| compound | space group | theory | V/N [A^3/atom] |
|---|---|---|---|
| CeFeCoNi3 | P-6m2 | r²SCAN | 13.8 |
| Ga₃AsSe₃ | R3m, rhombohedral | r²SCAN+rVV10 | 23.6 |
| Be₃BN | R3̄m, rhombohedral | PBEsol | 7.5 |
| scandium magnesium oxide (Sc₉Mg₃O₂) | P3̄m1, trigonal | r²SCAN | 19.8 |